At the r2SCAN meta-GGA level, CsCl-type HfPd shows a volumetric mass density of 13.12 g/cc, an E_compound − E_competing phases of 87 meV atom⁻¹, an E_coh per atom of 5.87 eV atom⁻¹ and a DOS(E_F) of 0.83 per eV per atom. At the r2SCAN meta-GGA level, BiB3O6 in I-42d shows a volumetric mass density of 5.52 g/cc, an E_compound − E_competing phases of 64 meV atom⁻¹ and an E_coh per atom of 6.03 eV atom⁻¹. Experiment gives BiB3O6 (C2) a density of 5.01 g/cm³.